| crystal | symmetry | case | method | remark | surface energy [J/m2] |
|---|---|---|---|---|---|
| Ta3Al | Cmcm | (010) surface | DFT-LDA | - | 2.43 |
| (21-31) Ni3Pt4 surface | R3 | - | r2SCAN meta-GGA | - | 1.73 |
| Sn2Te5 | C2/m | (112) surface | r2SCAN meta-GGA | - | 0.18 |
| lanthanum stannate (La2Sn2O7) | P21/c | (120) surface | r2SCAN meta-GGA | perhaps lowered by a distortion | 0.82 |
| Sc7Ni2Te2 | Imm2 | (010) surface | r2SCAN meta-GGA | - | 0.89 |
| (100) Sr4IrZn3 surface | Pm | - | r2SCAN meta-GGA | - | 0.67 |
| (210) Sc2Ge surface | Pnma | - | r2SCAN meta-GGA | - | 1.33 |
| (110) ordered Mg0.5Cd0.5Se surface | I-42d | - | r2SCAN+rVV10 | - | 0.55 |
| (101) Ag2BiO3 surface | Pnn2 | - | r2SCAN meta-GGA | - | 0.62 |
| cadmium cyanamide (CdCN2) | I-42d | (210) surface | r2SCAN+rVV10 | perhaps lowered by a distortion | 0.58 |
| (111) spinel Y2MgTe4 surface | - | - | r2SCAN meta-GGA | - | 0.53 |
| (001) Zr2Co3Ni4 surface | Fmmm | - | r2SCAN meta-GGA | - | 2.16 |